formula; space group; functional; result
MoSeI; F-43m, cubic; r²SCAN shifted to the HSE06 gap; "direct absorption at 589 nm 1.8 per μm; efficiency of an ideal solar cell 0.5 μm thick by direct absorption 18.8 %"
BaCuO2; Cmcm, orthorhombic; DFT-HSE06; calculated band gap 3.09 eV